DFT results

At the DFT-HSE06 level, the Ag_Si defect in 3C-SiC (3C polytype, charge 0, spin 3/2, about Td symmetry, nucleus: Ag with 4 C at 2.14 Å, part of the defect and with the most spin) (remark: transition-metal guests' couplings missed their lab check; the orbital term is left out, and may be large) shows an axial ¹⁰⁷Ag hyperfine coupling b (A∥ = a + 2b) of 0.00 MHz.

At the DFT-r2SCAN level, Nd-doped polar orthorhombic HfO2 (Pca2₁) with Nd on 6.25% of cation sites and charge-compensating vacancies on 1.56% of O sites ((001) film at 0% biaxial strain, one quasi-random Hf30Nd2O63 cell, single domain, axis 1 the long one and 3 along the polarization as counted from fluorite) (remark: not checked against measurements) shows an elastic constant C11 of 351 GPa, an elastic constant C22 of 383 GPa, an elastic constant C33 of 383 GPa, an elastic constant C23 of 126 GPa, an elastic constant C13 of 105 GPa and an elastic constant C12 of 136 GPa.

At the transition-state theory on r2SCAN+rVV10 level, the reaction GeCl4(g) → GeCl3* + Cl* (dissociative adsorption) at two top atoms that face each other across a trough (bare Si and bare Si) on otherwise H-covered Si(110) (1.25 nm² cell) (remark: this method missed its lab check on barriers) shows a log10 of the rate of crossing the barrier in s⁻¹ (from the gas at 1 Torr, per free site, 400 °C) of 4.1, a log10 of the rate of crossing the barrier in s⁻¹ (from the gas at 1 Torr, per free site, 600 °C) of 3.7, a log10 of the rate of crossing the barrier in s⁻¹ (from the gas at 1 Torr, per free site, 800 °C) of 3.5 and a log10 of the rate of crossing the barrier in s⁻¹ (from the gas at 1 Torr, per free site, 1000 °C) of 3.5.

According to r2SCAN-D4//ωB97X-D3(BJ), the product complex of the gas-phase ligand exchange Cu(dmap)2 + AlH(CH3)2 → CuH(dmap) + Al(dmap)(CH3)2 (doublet; dmap: 1-dimethylamino-2-propoxide) (remark: not checked against measurements) has an enthalpy at 298 K relative to the separated reactants of -249.5 kJ/mol.

At the harmonic transition-state theory on r2SCAN+rVV10//rev-vdW-DF2 level, the decomposition of surface-bound RhCl(CO)2 to surface-bound Rh(CO)2 and Cl on Rh(211) with 7.5 coadsorbed NH per nm² (1.07 nm² cell) (remark: the same calculation in rev-vdW-DF2 missed its lab check on clean surfaces' barriers; the layer rearranges into a higher form than its reference, and a lower one may exist; the slab's lower magnetic state isn't used; may be too fast, as any rise to the separated fragments isn't counted) shows a log10 of the reaction probability per collision from the gas (300 °C, if the layer doesn't block it) of 0.0.

According to HISS, indium interstitial near the heterointerface of an amorphous HfO2 film on amorphous InGaZn4O7 (0.4 Å into the amorphous HfO2 from interface 1, bonded to 4 O at charge +3, bonded to 3 O at charge +1) (remark: one site in one model; a metastable level in HSE06; includes a wider rearrangement of the stack; the defect moves or rebonds away from this site; not converged with the cell's size; the same calculation in HSE06 missed its lab check) has a transition level above valence band of amorphous InGaZn4O7 (+2/+1) of 3.11 eV.

At the DFT-r2SCAN level, an O atom (bonded to 4 In; 3.76 Å from the defect) at an O vacancy (charge 0; the missing O was bonded to 3 In; nearest metals In at 1.9 Å, In at 2.0 Å, In at 2.5 Å, Zn at 3.0 Å and Zn at 3.1 Å) in amorphous indium-zinc oxide (2:1 In:Zn) (remark: not checked against measurements; a learned potential made the glass; with the core hole its sign may differ) shows an initial-state O 1s binding-energy shift (relative to its element's mean in the defect-free film) of -0.03 eV and an initial-state O 1s binding-energy shift (relative to the same atom without the defect) of -0.12 eV.

At the DFT-PBEsol level, polar orthorhombic (Pca21) HfO2 with Sc on 3.12% of the cation sites and V on 3.12% of the cation sites (stress-free, one quasi-random Hf30ScVO64 cell, uniform polarization reversal through the tetragonal structure) (remark: the same calculation in r2SCAN+rVV10 missed its lab check; real films switch at far lower fields) shows an intrinsic coercive field from the path's steepest slope (forward) of 16.2 MV/cm and an intrinsic coercive field from the path's steepest slope (backward) of 15.2 MV/cm.

According to PBEsol on r2SCAN geometries, a recoiling P atom in GaP (F-43m) (bonded to 4 Ga, 144-atom cell at 0 K, kicked about 3° off [111], 68° from pointing at a bonded neighbour, on a line that passes 2.0 Å from the Ga atom 4.0 Å ahead, one trajectory after a recoil of 11.9 eV) (remark: not checked against measurements) has a potential energy over the perfect crystal's (at the trajectory's highest frame) of 9.26 eV.

According to RPBE//rev-vdW-DF2, the elementary step SiFCH3* → CH3* + SiF* over silicon-terminated ZrSi2(021) indexed with c < a < b has an activation barrier from the adsorbed reactant of 1.47 eV.

According to RPBE on r2SCAN geometries, migration of the vanadium interstitial in IrO2 (P42/mnm) (remark: not checked against measurements) has a migration barrier (along [001]) of 0.23 eV, a migration barrier (in all three dimensions) of 1.41 eV and a solution energy at the highest saddle (against bulk V) of 0.20 eV.

At the DFT-r2SCAN level, the polar Pca2₁ phase of ZrO2 with 6.25 cat.% Sr and 6.25 cat.% W (stress-free, one quasi-random Zr28Sr2W2O64 cell, uniform polarization reversal through the tetragonal structure) (remark: the same calculation in r2SCAN+rVV10 missed its lab check; probably an upper bound; real films switch at far lower fields) shows an intrinsic coercive field from the path's steepest slope (forward) of 3.3 MV/cm and an intrinsic coercive field from the path's steepest slope (backward) of 5.0 MV/cm.